Computed values

[HSE] SrCu2O2 (I4_1/amd, tetragonal), Zn atom occupying a Cu lattice site, 1 out of 12: calculated largest energy gap near the Fermi level = 2.271 eV, calculated HOMO-LUMO energy gap ΔE_HL = 0.000 eV [lab value: undoped SrCu2O2 (tetragonal, I41/amd): band gap 3.3 eV (direct)]